Computed values

When hexagonal Zr6CoIn2 (space group P-62m, #189) is calculated with r²SCAN, the heat of formation is -0.30 eV per atom.

We ran optB88-vdW on tetragonal ordered Hf0.25Zr0.5Ti0.25N (space group P4mm, #99) (remark: doubtful: it includes the strain energy of another functional's geometry) and found that its heat of formation is -2.04 eV per atom.

When cubic MgIrNiGa (space group F-43m, #216) is calculated with HSE, the heat of formation is -0.49 eV per atom.

We ran DFT-LDA on triclinic ordered Ba2SiTe2.5S1.5 (space group P1, #1) (remark: doubtful: it includes the strain energy of another functional's geometry) and found that its heat of formation is -1.29 eV per atom.

When monoclinic ordered SnS1.6Se0.4 (space group C2/m, #12) is calculated with HSE06+D3(BJ) (remark: doubtful: it includes the strain energy of another functional's geometry), the heat of formation is -0.58 eV per atom.

When Cd3Hg2STe4 (space group P1) is calculated with r2SCAN+SOC (remark: doubtful: it includes the strain energy of another functional's geometry), the heat of formation is -0.45 eV per atom.

When tetragonal BeZnSi2As4 (space group I-4, #82) is calculated with GAM, the heat of formation is 0.02 eV per atom.

When Y4ScAu5 (space group P4/mmm) is calculated with SevenNet-l3i5 (machine-learned potential), the heat of formation is -0.86 eV per atom.

We ran GGA-PBEsol on triclinic ordered Cu2GeTe2.5Se0.5 (space group P1, #1) and found that its heat of formation is -0.07 eV per atom.

When tetragonal BaCu3In (space group I4mm, #107) is calculated with PET-OMat-S (machine-learned potential), the heat of formation is -0.04 eV per atom.

We ran HSE06+D3(BJ) on trigonal ordered VSe0.25S1.75 (space group P3m1, #156) (remark: doubtful: it includes the strain energy of another functional's geometry) and found that its heat of formation is -1.06 eV per atom.

We ran r²SCAN on tetragonal CoPdSi (space group P4/nmm, #129) and found that its heat of formation is -0.46 eV per atom.

We ran r²SCAN on cubic ordered BaSrSi0.25Ge0.75 (space group P-43m, #215) and found that its heat of formation is -0.56 eV per atom.

We ran optB88-vdW on Y3Al3In2N8 (space group P2/m) (remark: doubtful: it includes the strain energy of another functional's geometry) and found that its heat of formation is -1.22 eV per atom.

We ran DFT-LDA on rhombohedral Cs5CuSb2 (space group R-3m, #166) (remark: doubtful: it includes the strain energy of another functional's geometry) and found that its heat of formation is -0.40 eV per atom.

When monoclinic Y2AlN3 (space group C2/m, #12) is calculated with HSE, the heat of formation is -1.42 eV per atom.